{"formula": "W3Te2Se4", "sg": "P-6m2", "case": "electrons", "xc": "HSE06 + spin-orbit coupling", "largest ratio of power factor to scattering time at 600 K with a thermopower of at least 100 μV/K in magnitude [×10¹⁰ W/(m K² s)]": 28}
{"formula": "HfFeIrAl", "sg": "F-43m", "case": "holes", "xc": "HSE06 + spin-orbit coupling", "largest ratio of power factor to scattering time at 600 K with a thermopower of at least 100 μV/K in magnitude [×10¹⁰ W/(m K² s)]": 13}
{"formula": "sodium hafnium fluoride (Na5Hf2F13)", "sg": "No. 12", "case": "free carriers (electrons)", "xc": "HSE06 + spin-orbit coupling", "maximum power factor per unit relaxation time (PF/τ) at 300 K [×10¹⁰ W/(m K² s)]": 4.3}
{"formula": "Sb2SiTe4", "sg": "No. 166", "case": "free carriers (electrons)", "xc": "HSE06 + spin-orbit coupling", "largest ratio of power factor to scattering time at 300 K with a thermopower of at least 100 μV/K in magnitude [×10¹⁰ W/(m K² s)]": 9.5}
{"formula": "F2HLi", "sg": "No. 166", "case": "free holes", "xc": "HSE06 + spin-orbit coupling", "maximum power factor per unit relaxation time (PF/τ) at 300 K [×10¹⁰ W/(m K² s)]": 49, "maximum power factor per unit relaxation time (PF/τ) at 600 K [×10¹⁰ W/(m K² s)]": 71, "maximum power factor per unit relaxation time (PF/τ) at 900 K [×10¹⁰ W/(m K² s)]": 77}
{"formula": "Ba5Nb2O11", "sg": "No. 15", "case": "free carriers (electrons)", "xc": "HSE06 + spin-orbit coupling", "maximum power factor per unit relaxation time (PF/τ) at 300 K [×10¹⁰ W/(m K² s)]": 5.6, "maximum power factor per unit relaxation time (PF/τ) at 600 K [×10¹⁰ W/(m K² s)]": 11, "maximum power factor per unit relaxation time (PF/τ) at 900 K [×10¹⁰ W/(m K² s)]": 15}
{"formula": "cadmium zinc telluride (Cd4ZnTe5)", "sg": "No. 160", "case": "free holes", "xc": "HSE06 + spin-orbit coupling", "maximum power factor per unit relaxation time (PF/τ) at 300 K [×10¹⁰ W/(m K² s)]": 4.5, "maximum power factor per unit relaxation time (PF/τ) at 600 K [×10¹⁰ W/(m K² s)]": 13, "maximum power factor per unit relaxation time (PF/τ) at 900 K [×10¹⁰ W/(m K² s)]": 24}
{"formula": "TlHgAsS3", "sg": "Cmce", "case": "electrons", "xc": "HSE06 + spin-orbit coupling", "largest ratio of power factor to scattering time at 600 K with a thermopower of at least 100 μV/K in magnitude [×10¹⁰ W/(m K² s)]": 32}
{"formula": "O2Se2SnSr2", "sg": "No. 12", "case": "free holes", "xc": "HSE06 + spin-orbit coupling", "maximum power factor per unit relaxation time (PF/τ) at 300 K [×10¹⁰ W/(m K² s)]": 22, "maximum power factor per unit relaxation time (PF/τ) at 600 K [×10¹⁰ W/(m K² s)]": 48, "maximum power factor per unit relaxation time (PF/τ) at 900 K [×10¹⁰ W/(m K² s)]": 62}
{"formula": "15R-SZn", "case": "free holes", "xc": "r2SCAN + spin-orbit coupling", "maximum power factor per unit relaxation time (PF/τ) at 300 K [×10¹⁰ W/(m K² s)]": 9.7}
{"formula": "Bi2O5Si", "sg": "No. 15", "case": "free carriers (electrons)", "xc": "HSE06 + spin-orbit coupling", "maximum power factor per unit relaxation time (PF/τ) at 600 K [×10¹⁰ W/(m K² s)]": 10, "maximum power factor per unit relaxation time (PF/τ) at 900 K [×10¹⁰ W/(m K² s)]": 11}
{"formula": "BiSbTe3", "sg": "No. 10", "case": "free holes", "xc": "r2SCAN + spin-orbit coupling", "remark": "The undoped crystal's own electrons and holes change the coefficient by 10 μV/K or more up to 10¹⁹ per cm³ at 300 K, up to 10²⁰ at 600 K and up to 10²⁰ at 900 K, and the second set's often at heavier doping and lower temperature too. Those values hang on the gap, and on giving electrons and holes the same relaxation time. r2SCAN usually makes a gap too narrow. HSE06 gives these bands a gap of 0.12 eV", "maximum power factor per unit relaxation time (PF/τ) at 900 K [×10¹⁰ W/(m K² s)]": 54}
{"formula": "sodium calcium tantalum oxide (Na3Ca2TaO6)", "sg": "No. 70", "case": "free holes", "xc": "HSE06 + spin-orbit coupling", "maximum power factor per unit relaxation time (PF/τ) at 900 K [×10¹⁰ W/(m K² s)]": 19}
{"formula": "manganese aluminum silicide (MnAlSi)", "sg": "No. 62", "case": "free carriers (electrons)", "xc": "HSE06 + spin-orbit coupling", "maximum power factor per unit relaxation time (PF/τ) at 300 K [×10¹⁰ W/(m K² s)]": 19, "maximum power factor per unit relaxation time (PF/τ) at 600 K [×10¹⁰ W/(m K² s)]": 53, "maximum power factor per unit relaxation time (PF/τ) at 900 K [×10¹⁰ W/(m K² s)]": 80}
{"formula": "Sr2SnS3F2", "sg": "Pnma", "case": "electrons", "xc": "r2SCAN + spin-orbit coupling", "maximum power factor per unit relaxation time (PF/τ) at 300 K [×10¹⁰ W/(m K² s)]": 3.5, "maximum power factor per unit relaxation time (PF/τ) at 600 K [×10¹⁰ W/(m K² s)]": 8.6, "maximum power factor per unit relaxation time (PF/τ) at 900 K [×10¹⁰ W/(m K² s)]": 13}
{"formula": "lanthanum palladium phosphide (LaPdP)", "sg": "No. 194", "case": "free carriers (electrons)", "xc": "HSE06 + spin-orbit coupling", "maximum power factor per unit relaxation time (PF/τ) at 300 K [×10¹⁰ W/(m K² s)]": 0.96}
{"formula": "Rb4Mg3H10", "sg": "Cmce", "case": "holes", "xc": "r2SCAN + spin-orbit coupling", "maximum power factor per unit relaxation time (PF/τ) at 900 K [×10¹⁰ W/(m K² s)]": 19}
{"formula": "MoS2Se4W2", "sg": "No. 156", "case": "free holes", "xc": "r2SCAN + spin-orbit coupling", "remark": "The undoped crystal's own electrons and holes change the coefficient by 10 μV/K or more up to 10¹⁸ per cm³ at 600 K and up to 10¹⁹ at 900 K, and the second set's often at heavier doping and lower temperature too. Those values, of which some even have their sign reversed, hang on the gap, and on giving electrons and holes the same relaxation time. r2SCAN usually makes a gap too narrow. HSE06 gives these bands a gap of 0.84 eV", "maximum power factor per unit relaxation time (PF/τ) at 300 K [×10¹⁰ W/(m K² s)]": 3.3, "maximum power factor per unit relaxation time (PF/τ) at 600 K [×10¹⁰ W/(m K² s)]": 9.9, "maximum power factor per unit relaxation time (PF/τ) at 900 K [×10¹⁰ W/(m K² s)]": 21}
{"formula": "BBa3O3P", "sg": "No. 194", "case": "free holes", "xc": "r2SCAN + spin-orbit coupling", "maximum power factor per unit relaxation time (PF/τ) at 900 K [×10¹⁰ W/(m K² s)]": 50}
{"formula": "C7H5NO5Sr", "sg": "No. 2", "case": "free holes", "xc": "r2SCAN + spin-orbit coupling", "remark": "The holes are so heavy that they may hop rather than move in bands, which the calculation assumes", "maximum power factor per unit relaxation time (PF/τ) at 600 K [×10¹⁰ W/(m K² s)]": 6.4, "maximum power factor per unit relaxation time (PF/τ) at 900 K [×10¹⁰ W/(m K² s)]": 6.7}
{"formula": "Bi4GeSTe6", "sg": "No. 164", "case": "free carriers (electrons)", "xc": "HSE06 + spin-orbit coupling", "largest ratio of power factor to scattering time at 600 K with a thermopower of at least 100 μV/K in magnitude [×10¹⁰ W/(m K² s)]": 5.2, "largest ratio of power factor to scattering time at 900 K with a thermopower of at least 100 μV/K in magnitude [×10¹⁰ W/(m K² s)]": 12}
{"formula": "Ca2NPSr", "sg": "No. 123", "case": "free holes", "xc": "HSE06 + spin-orbit coupling", "maximum power factor per unit relaxation time (PF/τ) at 300 K [×10¹⁰ W/(m K² s)]": 5.2, "maximum power factor per unit relaxation time (PF/τ) at 600 K [×10¹⁰ W/(m K² s)]": 17, "maximum power factor per unit relaxation time (PF/τ) at 900 K [×10¹⁰ W/(m K² s)]": 33}
{"formula": "6H-CdI2", "sg": "P-3m1", "case": "holes", "xc": "HSE06 + spin-orbit coupling", "maximum power factor per unit relaxation time (PF/τ) at 900 K [×10¹⁰ W/(m K² s)]": 42}
{"formula": "barium magnesium antimonide (Ba3Mg2Sb4)", "sg": "No. 12", "case": "free holes", "xc": "r2SCAN + spin-orbit coupling", "remark": "The undoped crystal's own electrons and holes change the coefficient by 10 μV/K or more up to 10²⁰ per cm³ at 300 K, up to 10²⁰ at 600 K and up to 10²⁰ at 900 K, and the second set's often at heavier doping and lower temperature too. Those values, of which some even have their sign reversed, hang on the overlap, and on giving electrons and holes the same relaxation time. r2SCAN can close a real gap. HSE06 gives these bands no gap", "maximum power factor per unit relaxation time (PF/τ) at 900 K [×10¹⁰ W/(m K² s)]": 5.5}